{"compound": "CuNiO2", "space_group": "I4122", "method": "DFT (PBEsol)", "DOS within ~0.4 eV of E_F [states/eV per atom]": 0.566, "ΔH_mix relative to CuO (P42/mmc) and NiO (P42/mmc) [meV/atom]": 5.753}
{"compound": "ordered CrSn₁.₅Si₀.₅", "space_group": "#5", "method": "r2SCAN meta-GGA", "remark": "not the ground state; doubtful: it relaxed to a cell whose proportions differ from the given one's by over 8%", "net magnetic moment μ [Bohr magnetons per atom]": 1.14}
{"compound": "TaW2MoN4", "space_group": "P-6m2", "system": "(11-20) surface, 7.1 Å film", "method": "AM05", "DOS within ~0.2 eV of E_F [states/eV per atom]": 0.539}
{"compound": "CaIrGaAl", "space_group": "#160", "system": "(112̄0) surface plane, film 8.5 angstroms in thickness", "method": "HSE06 hybrid DFT", "remark": "doubtful: it includes the strain energy of another functional's geometry", "surface energy γ [J/m²]": 1.34}